We ran PBE0 on Na2Ca11Mg21Ga2O36 (space group No. 156) and found that its magnetic moment per atom is 0.00 μ_B/atom. When KNi2P4 (space group No. 139) is calculated with DFT (PBEsol), the magnetic moment per atom is 0.00 μ_B/atom. We ran HSE06+D3 on AsP3S6 (space group No. 2) and found that its magnetic moment per atom is 0.00 μ_B/atom. When Ti3TlC (space group Pm-3m) is calculated with r2SCAN meta-GGA, the magnetic moment per atom is 0.00 μ_B/atom. When Ta10Ni2Rh3 (space group No. 58) is calculated with r2SCAN meta-GGA, the magnetic moment per atom is 0.00 μ_B/atom. When Ti6TaZn3Ga18 (space group No. 99) is calculated with OFR2, the magnetic moment per atom is 0.00 μ_B/atom. We ran r2SCAN meta-GGA on delafossite AgInO2 (space group R-3m) and found that its magnetic moment per atom is 0.00 μ_B/atom. We ran r²SCAN+rVV10 on Nb2Pt3S8 (space group No. 55) and found that its magnetic moment per atom is 0.00 μ_B/atom. We ran r2SCAN meta-GGA on Hf5SnSb3 (space group P63/mcm) and found that its magnetic moment per atom is 0.00 μ_B/atom. We ran r²SCAN+rVV10 on GdIn7Se19S (space group No. 4) (remark: the magnetic order is undecided) and found that its magnetic moment per atom is 0.25 μ_B/atom. We ran r2SCAN meta-GGA on Sc5Si4 (space group No. 62) (remark: the magnetic order is undecided) and found that its magnetic moment per atom is 0.15 μ_B/atom. We ran r²SCAN+rVV10 on Ag2CuAl2V3O12 (space group No. 15) and found that its magnetic moment per atom is 0.00 μ_B/atom. When TaB (space group Cmcm) is calculated with r2SCAN meta-GGA, the magnetic moment per atom is 0.00 μ_B/atom. We ran r2SCAN meta-GGA on Ti2Si2AsTe (space group P4mm) and found that its magnetic moment per atom is 0.00 μ_B/atom. We ran r2SCAN meta-GGA on Sc6Hf4C8Te (space group No. 10) and found that its magnetic moment per atom is 0.00 μ_B/atom. When In5Ge4Se14 (space group C2/m) is calculated with r²SCAN+rVV10, the magnetic moment per atom is 0.00 μ_B/atom.